DFT results

Q: What does HISS give for a Ga dangling bond with three N back-bonds and added SH near the SiO2 interface on the polar faces of GaN (distance from interface 1 0.7 Å, within GaN, (0001) Ga-face in contact with SiO2) (remark: one site in one model; shallow levels aren't counted; a lower structure may be missing; the passivant also bonds to other atoms; a nearby site is lower; a lower state of another sort isn't counted; its depth differs with its charge)?
A: The lowest-energy charge state with the Fermi level at the GaN valence band edge is 2 e and the stable defect charge state at E_F = E_C of GaN is 0.00 e.